LDA run on Hf0.75Zr0.25O2:La (Pca2₁, 6.25% cation-site substitution, 1.56% of O sites vacant for charge balance), zero pressure, single Hf23Zr7La2O63 SQS realization, lowest switching path found with all atoms free to move independently, 32 f.u. (remark: not checked against measurements) finished: polarisation switching barrier = 40.8 meV per formula unit